First-principles data

| Crystal | Symmetry | Case | Functional | Remark | Result |
|---|---|---|---|---|---|
| reaction Ti(CH3)2Cp2* → Ti(CH3)Cp2* + CH3* on Al-terminated Al3Ti(110) | - | - | harmonic transition-state theory on optB88-vdW//rev-vdW-DF2 | the same calculation in rev-vdW-DF2 missed its lab check on barriers; it probably has a faster way to split; an earlier saddle may be higher | log10 k$_{f}$(200 °C) in s⁻¹ 11.3; log10 k$_{f}$(300 °C) in s⁻¹ 11.7; log10 k$_{f}$(400 °C) in s⁻¹ 11.9; log₁₀(k_−1/s⁻¹), reverse step, per site with θ = 1 for each reacting adsorbate, T = 300 °C 8.2; reactive sticking coefficient at 300 °C (log10) -0.1 |
| F on O's site in amorphous In-Ga oxide (In:Ga = 3:1) | - | at an O site originally bonded to Ga at 1.84 Å, Ga at 1.88 Å, In at 2.18 Å | HSE06 (relaxed in HSE06) | a learned potential made the glass; not checked against measurements; one site in one model | transition level ε(-/+) measured down from the CBM -0.80 eV |
| Co(iPr-dad)2/purge/SiH$_{2}$Cl$_{2}$/purge thermal ALD sequence for CoSi$_{2}$ on CoSi$_{2}$(111) (Si termination) | - | doses: 10 Pa for 2 s then 100 Pa for 10 s, with 5 s purges, iPr-dad: 1,4-diisopropyl-1,4-diazabutadiene | a mean-field microkinetic model on rev-vdW-DF2 (worse than guessing on published processes) | this model missed its lab check; growth from the precursor alone may be false; the model has no sink for the precursor's carbon, so any that stays limits growth; some by-products' volatility is assumed; no growth of CoSi2, with solid C favoured; that may be false, as this functional puts deposition too far uphill | net Co GPC at 100 °C 0.00 atoms/nm²; net Si GPC at 100 °C 0.00 atoms/nm²; net Co GPC at 200 °C 0.00 atoms/nm²; net Si GPC at 200 °C 0.00 atoms/nm² |
| fluorine incorporated in place of oxygen in an amorphous oxide of In, Ga and Zn in the atomic ratio 3:1:2 | - | where the removed O had bonds to Ga (1.85 Å), Zn (2.02 and 2.05 Å) and In (2.11 Å) | r2SCAN | a learned potential made the glass; not checked against measurements; one site in one model; in a larger cell the conduction band may take its electrons; the ion has left its site, so it's more like an interstitial near a neutral vacancy; includes a lasting rearrangement of the glass | transition level ε(-/+) measured down from the CBM -0.88 eV |
| the reaction 6 Zn(C2H5)2(g) + 2 MoOF4(g) → Mo(s) + MoO2F2(g) + 6 Zn(C2H5)F(g) + 3 C2H4(g) + 3 C2H6(g) | - | - | r²SCAN+rVV10//rev-vdW-DF2 | this method missed its lab check, putting depositions too far uphill | reaction energy (electronic) -0.21 eV; reaction free energy ΔG(T = 200 °C, p$_{i}$ = 1 bar for each gas) -3.75 eV; reaction free energy ΔG(T = 300 °C, p$_{i}$ = 1 bar for each gas) -4.44 eV; reaction free energy ΔG(T = 400 °C, p$_{i}$ = 1 bar for each gas) -5.12 eV |
| monoclinic hafnium oxide | - | boron interstitial (B$_\text{i}$), ground-state structure at each charge state q | r2SCAN | not checked against measurements | transition level ε(-/+) measured from the VBM 4.04 eV; pressure derivative of the (+1/-1) level position above the valence-band maximum -2 meV/GPa; linear pressure coefficient of E$_{CBM}$ − ε(+1/-1) 7 meV/GPa |
| zinc-blende SiGe | F-43m | B on Ge's site next to interstitial O, an ordered alloy, charge -1 | r2SCAN | such values missed their lab check; one k-point can split like atoms by about 0.3 eV | mean initial-state Ge 2p binding energy shift of 3 atoms at 3.7 Å from the defect centre, relative to the pristine crystal -0.43 eV; mean initial-state Ge 2p binding energy shift of 4 atoms at 3.8 Å from the defect centre, relative to the pristine crystal -0.23 eV; mean initial-state Ge 2p binding energy shift of 3 atoms at 4.3 Å from the defect centre, relative to the pristine crystal -0.38 eV |
| interstitial O in amorphous In-Ga-Zn-O with an In:Ga:Zn atomic ratio of 3:2:1 | - | E$_{F}$ = E$_{CBM}$, μ_O = ½E(O$_{2}$), peroxide site, bond lengths at q = 0: O(1)–Ga 1.86 Å, O(1)–In 2.18 Å, O(2)–Ga 2.16 Å, O(2)–In 2.17 Å | HISS | a learned potential made the glass; not checked against measurements, and a related check on crystals missed; one site in one model | energy of formation for charge state 0 0.46 eV; energy of formation for charge state -2 -1.58 eV |